Calculated properties

r2SCAN meta-GGA predicts that Ba₃Ru₂P₄ (P4₁2₁2) has a magnetic moment per atom of 0.00 μ_B/atom.